Calculated properties

compound; symmetry; case; functional; remark; result
Gd2CN2O2; P-3m1; on the lattice of Ho2CN2O2; HSE06+BSE; doubtful; "ground-state direct-exciton binding energy 0.657 eV; refractive index at λ = 589 nm from the Bethe–Salpeter equation 2.073"
Ag2NaRbSe2; C2/m; -; GW (G0W0 from r²SCAN); -; calculated E_gap 3.42 eV